Calculations on Mn3Co2Si3 (space group Cmcm, orthorhombic) with DFT-PBE yield a lattice constant a of 11.43 Å, a lattice constant b of 6.693 Å and a lattice constant c of 4.722 Å.